Calculated properties

adsorbed HN(CH3)2 on Pt(111) | rev-vdW-DF2 | adsorption zero-point energy difference, adsorbed minus free state: 0.08 eV | total net Bader charge summed over the adsorbate atoms: 0.29 e | Δφ on adsorption at 1.29 nm² per adsorbate: -1.08 eV | top harmonic vibrational frequency of the adsorbed species: 3304 1/cm
N2 on the Al/Cu-terminated η2-CuAl(001) surface, with a the longest and b the shortest cell axis | rev-vdW-DF2 | adsorption zero-point energy difference, adsorbed minus free state: 0.03 eV | total net Bader charge summed over the adsorbate atoms: -0.30 e | Δφ on adsorption at 1.23 nm² per adsorbate: -0.03 eV | top harmonic vibrational frequency of the adsorbed species: 2125 1/cm
Ir(MeCp)(cod) adsorbed on Ir(100), cod: 1,5-cyclooctadiene | rev-vdW-DF2 | adsorption zero-point energy difference, adsorbed minus free state: -0.07 eV | total net Bader charge summed over the adsorbate atoms: 0.24 e | Δφ on adsorption at 1.86 nm² per adsorbate: -1.61 eV | top harmonic vibrational frequency of the adsorbed species: 3101 1/cm
NO adsorbate on the Al/Ru-terminated RuAl(110) facet | rev-vdW-DF2 | adsorption zero-point energy difference, adsorbed minus free state: 0.08 eV | total net Bader charge summed over the adsorbate atoms: -0.34 e | Δφ on adsorption at 1.01 nm² per adsorbate: 0.09 eV | top harmonic vibrational frequency of the adsorbed species: 1767 1/cm
Hhfac adsorbed on Al/Cu-terminated θ-CuAl2(101), Hhfac: hexafluoroacetylacetone (enol) | rev-vdW-DF2 | adsorption zero-point energy difference, adsorbed minus free state: -0.03 eV | total net Bader charge summed over the adsorbate atoms: -1.55 e | Δφ on adsorption at 1.88 nm² per adsorbate: 0.14 eV | top harmonic vibrational frequency of the adsorbed species: 3478 1/cm
Ru(Me-amd)2(CO)2 adsorbed on Ru(0001), Me-amd: N,N'-dimethylacetamidinate | rev-vdW-DF2 | adsorption zero-point energy difference, adsorbed minus free state: 0.03 eV | Δφ on adsorption at 1.59 nm² per adsorbate: -1.15 eV
HI adsorbed on Mo/Si-terminated tetragonal MoSi2(110) | rev-vdW-DF2 | adsorption zero-point energy difference, adsorbed minus free state: 0.03 eV | total net Bader charge summed over the adsorbate atoms: 0.02 e | Δφ on adsorption at 1.25 nm² per adsorbate: -0.31 eV | top harmonic vibrational frequency of the adsorbed species: 1947 1/cm
Ti(CH3)2Cp2 adsorbed on Si/Ti-terminated Ti5Si3(0001) | rev-vdW-DF2 (remark: the program warned about an electronic state) | adsorption zero-point energy difference, adsorbed minus free state: -0.07 eV | total net Bader charge summed over the adsorbate atoms: -0.75 e | Δφ on adsorption at 1.44 nm² per adsorbate: -0.39 eV | top harmonic vibrational frequency of the adsorbed species: 3163 1/cm